Task: estimate the vdW-DF2 result for YScInN3 (P3m1).
Answer: Hill shear modulus 72.05 GPa, VRH-averaged elastic modulus E 184.9 GPa, elastic stiffness coefficient c11 280.0 GPa, elastic stiffness coefficient c12 88.05 GPa and elastic stiffness coefficient c13 63.24 GPa

Q: What does PET-MAD-S 1.6 (machine-learned potential) give for Ti4C3N (Pm-3m) (in the Hf4C3N lattice)?
A: The Hill shear modulus is 113.5 GPa, the VRH-averaged elastic modulus E is 258.7 GPa, the elastic stiffness coefficient c11 is 205.5 GPa, the elastic stiffness coefficient c12 is 76.87 GPa, the elastic stiffness coefficient c44 is 165.9 GPa and the Voigt-Reuss-Hill Poisson ratio ν_VRH is 0.140.

Task: estimate the PET-OMat-S (machine-learned potential) result for FePtNi2 (P-3m1).
Answer: Hill shear modulus 71.70 GPa, VRH-averaged elastic modulus E 192.1 GPa, elastic stiffness coefficient c11 314.7 GPa, elastic stiffness coefficient c12 151.8 GPa, elastic stiffness coefficient c13 137.6 GPa and elastic stiffness coefficient c33 315.2 GPa

Q: What does PET-MAD-S 1.6+D3(BJ) (machine-learned potential) give for Ag2Al2Se3Te (C2)?
A: The Hill shear modulus is 16.27 GPa and the VRH-averaged elastic modulus E is 44.35 GPa.

Task: estimate the MACE-MPA-0 (machine-learned potential) result for TaNbAl6 (C2).
Answer: Hill shear modulus 116.6 GPa, VRH-averaged elastic modulus E 281.7 GPa, highest zone-center phonon frequency of the computed cell 379.3 cm-1 and configurational energy relative to the ordered C2/m structure containing 50% unlike pairs -1.013 meV atom⁻¹

Q: What does PET-MAD-S 1.6 (machine-learned potential) give for rock-salt InN (in the ZrN lattice)?
A: The Hill shear modulus is 119.0 GPa, the VRH-averaged elastic modulus E is 302.0 GPa, the elastic stiffness coefficient c11 is 341.6 GPa, the elastic stiffness coefficient c12 is 156.4 GPa, the elastic stiffness coefficient c44 is 140.6 GPa and the Voigt-Reuss-Hill Poisson ratio ν_VRH is 0.269.

Q: What does EAM (force field) give for Fe3PtNi8 (Pmmm)?
A: The Hill shear modulus is 65.45 GPa and the VRH-averaged elastic modulus E is 173.9 GPa.

Q: What does PBE+D2 give for MoSeTe (P63mc)?
A: The Hill shear modulus is 38.61 GPa, the VRH-averaged elastic modulus E is 94.81 GPa, the elastic stiffness coefficient c11 is 158.1 GPa, the elastic stiffness coefficient c12 is 41.76 GPa and the elastic stiffness coefficient c13 is 19.90 GPa.

Task: estimate the PET-OMat-S (machine-learned potential) result for Al9PtNi2 (P4/mmm).
Answer: Hill shear modulus 32.65 GPa, VRH-averaged elastic modulus E 89.70 GPa, elastic stiffness coefficient c11 193.5 GPa, elastic stiffness coefficient c12 79.88 GPa, elastic stiffness coefficient c13 81.01 GPa and elastic stiffness coefficient c33 194.5 GPa

Task: estimate the SevenNet-0 (machine-learned potential) result for TaNb2P3 (P-3m1).
Answer: Hill shear modulus 19.77 GPa, VRH-averaged elastic modulus E 56.89 GPa, elastic stiffness coefficient c11 189.4 GPa, elastic stiffness coefficient c12 124.8 GPa, elastic stiffness coefficient c13 169.5 GPa and elastic stiffness coefficient c33 193.2 GPa

Task: estimate the PET-OMat-S (machine-learned potential) result for Fe6NiPt (P4/mmm) (remark: doubtful: it relaxed to a cell whose proportions differ from the given one's by over 8%).
Answer: Hill shear modulus 49.10 GPa, VRH-averaged elastic modulus E 131.4 GPa, elastic stiffness coefficient c11 187.9 GPa, elastic stiffness coefficient c12 84.98 GPa, elastic stiffness coefficient c13 129.1 GPa and elastic stiffness coefficient c33 159.5 GPa

Q: What does PET-OMat-S (machine-learned potential) give for Pd2Ga (P-62m)?
A: The Hill shear modulus is 41.44 GPa, the VRH-averaged elastic modulus E is 113.4 GPa, the elastic stiffness coefficient c11 is 208.8 GPa, the elastic stiffness coefficient c12 is 138.2 GPa, the elastic stiffness coefficient c13 is 119.5 GPa and the elastic stiffness coefficient c33 is 151.5 GPa.

Task: estimate the MACE-MPA-0 (machine-learned potential) result for PbSrHf2O6 (Fm-3m).
Answer: Hill shear modulus 92.39 GPa, VRH-averaged elastic modulus E 234.8 GPa, elastic stiffness coefficient c11 325.8 GPa, elastic stiffness coefficient c12 92.87 GPa, elastic stiffness coefficient c44 79.10 GPa and Voigt-Reuss-Hill Poisson ratio ν_VRH 0.271

Q: What does CHGNet 0.3.0 (machine-learned potential) give for CsHfF3 (Pm-3m)?
A: The Hill shear modulus is 23.92 GPa, the VRH-averaged elastic modulus E is 63.23 GPa, the elastic stiffness coefficient c11 is 101.2 GPa, the elastic stiffness coefficient c12 is 37.87 GPa, the elastic stiffness coefficient c44 is 19.80 GPa and the Voigt-Reuss-Hill Poisson ratio ν_VRH is 0.321.

Q: What does PET-MAD-S 1.6 (machine-learned potential) give for SnC9Si6 (P3m1)?
A: The Hill shear modulus is 44.28 GPa, the VRH-averaged elastic modulus E is 122.0 GPa, the elastic stiffness coefficient c11 is 304.4 GPa, the elastic stiffness coefficient c12 is 107.7 GPa, the elastic stiffness coefficient c13 is 95.81 GPa and the elastic stiffness coefficient c33 is 293.9 GPa.

Q: What does GGA-PBEsol give for Cs3Cl2Br (Immm)?
A: The Hill shear modulus is 6.31 GPa, the VRH-averaged elastic modulus E is 16.44 GPa, the Voigt-Reuss-Hill Poisson ratio ν_VRH is 0.303, the longitudinal acoustic velocity (polycrystalline average) is 2.510 km/s and the aggregate shear-wave velocity VS is 1.334 km/s.